DFT results

Within r2SCAN+rVV10 shifted to the HSE06 gap, Sr(SeH)I (space group P63mc) is found to have a direct absorption onset at α = 1 μm⁻¹ of 4.65 eV, a computed onset energy in excess of the band gap Eg of 0.28 eV, a direct absorption onset at α = 10 μm⁻¹ of 5.35 eV, a linear absorption coefficient (direct transitions, 589 nm) of 0.00 per μm and an ideal PCE at 0.5 μm absorber thickness (direct transitions only) of 0.0 %. Y2AgAu6 (space group C2/m) was studied in r²SCAN, where its energy width ΔE of the hyperbolic window equals 0.00 eV and its mean ε2 over 800–2500 nm (interband only, no Drude term) equals 33. Mg11Ag4Zn9 (space group Cmmm) was studied in r²SCAN, where its free-carrier plasma frequency equals 5.97 eV, its vF,rms equals 9.13 ×10⁵ m/s, its ρ·λ equals 13.5 ×10⁻¹⁶ Ω m², its ħω_p,min equals 5.49 eV, its ħω_p (max) equals 6.47 eV and its figure of merit ρλ along the optimal transport axis equals 11.9 ×10⁻¹⁶ Ω m². CCPSe (space group C2) was studied in r2SCAN+rVV10, where its conduction-band effective mass 8° off the bc-plane normal equals 1.3 m_0, its effective electron mass in the b direction equals 1.5 m_0 and its electron effective mass at 8° from the c axis equals 1.7 m_0. Within r²SCAN, Th5Pb3 (space group P63/mcm) is found to have a 450 nm reflectance of 53 %, a 550 nm reflectance of 56 %, a 633 nm reflectance of 56 % and a 650 nm reflectance of 56 %. Within r²SCAN, MgAu6Al5 (space group Cmmm) is found to have a color coordinate L* of 93, an a* coordinate in CIELAB color space of 0.00, a CIELAB b* of -1 and a C*ab of 1. Within r2SCAN+rVV10, Ba2CaGa2P4 (space group C2/m) is found to have a stiffness coefficient c11 of 86.3 GPa, a stiffness coefficient c12 of 25.9 GPa, a stiffness coefficient c13 of 27.0 GPa, a stiffness coefficient c22 of 110 GPa, a stiffness coefficient c23 of 31.5 GPa and a stiffness coefficient c33 of 102 GPa. CaScF5 (space group Immm) was studied in r²SCAN, where its stiffness coefficient c44 equals 6.6 GPa, its stiffness coefficient c55 equals 12.9 GPa and its stiffness coefficient c66 equals 32.7 GPa. Within r²SCAN, Zr3Pt2In3 (space group P-62m) is found to have a bare Drude plasma energy of 3.13 eV, a lowest unscreened intraband plasma energy over electric-field directions of 2.33 eV, a lowest plasmon frequency of 13.65 eV, a localized surface plasmon resonance quality factor −ε1/ε2 at 633 nm of 0.08, a solar absorptance of an opaque sample of 41 % and a T_lum (film thickness 10 nm) of 21 %. CsNa2BS3 (space group Pmmn) was studied in r2SCAN+rVV10, where its average QTAIM atomic volume of Cs equals 38.8 Å3, its average QTAIM atomic volume of Na equals 9.5 Å3, its average QTAIM atomic volume of B equals 4.5 Å3 and its average QTAIM atomic volume of S equals 36.4 Å3. Within r²SCAN, Sr2Pd6Ge (space group Fm-3m) is found to have a ratio of absorption cross-section to particle volume for a small sphere suspended in water at wavelengths of 400 to 700 nm of 21 μm²/μm³ and a ratio of absorption cross-section to particle volume for a small sphere suspended in water at wavelengths of 700 to 1350 nm of 6.5 μm²/μm³. Nb2PdAl3 (space group P63/mmc) was studied in r²SCAN, where its absorptive part of the interband relative permittivity at 3 eV equals 13 and its absorptive part of the interband relative permittivity at 5 eV equals 8.6.